DFT results

Formula & Symmetry & System & Functional & Mean density of states in a window of roughly ±0.4 eV centred on EF [states/eV per atom] \\
\hline
Ca6Ti11SbO24 & Cm & - & r²SCAN & 0.382 \\
TiTa5Pt2 & P-4m2 & neutral H interstitial, 32 atoms/cell & rMS-RPBEl & 0.814 \\